formula & symmetry & method & magnetic moment [μ_B/atom] \\
\hline
Mn2RuPd3Pt6 & P-3m1 & r2SCAN & 1.12 \\
hexagonal strontium tellurite & P6$_3$mc, no. 186 & PBE & 0.00 \\
tetragonal Al$_2$GeHf & I4/mmm, no. 139 & PBE & 0.00 \\
hexagonal AsNiU & P6$_3$/mmc, no. 194 & r2SCAN & 0.86 \\